[r²SCAN] Hf2IrPtCu2Al2 in P-4m2: ρ = 12.44 g/cm^3, mean NN distance = 2.710 Å, cell parameter a = 4.446 Å, unit-cell edge length c = 6.250 Å, average Hf-site bond length (8 nearest neighbors) = 2.717 Å